At the PBE+D3(BJ) level, NbMo3S7Se [P3m1] (at 4 GPa) shows a density of states N(E) averaged over approximately E_F ± 0.4 eV of 0.195 states/eV per atom.
According to DFT-LDA, ReMoW2S8 [P-6m2] (at 2 GPa) has a density of states N(E) averaged over approximately E_F ± 0.4 eV of 0.295 states/eV per atom.